Formula & Space group & Case & Theory & Calculated bandgap energy [eV] \\
\hline
LaCu2InO4 (lanthanum copper indium oxide) & C2/m, monoclinic & (001)-plane biaxial strain: +2% & GGA-PBE & 0.95 \\
Tl2In2IClBr2 & P4mm, tetragonal & - & PW91 & 1.54 \\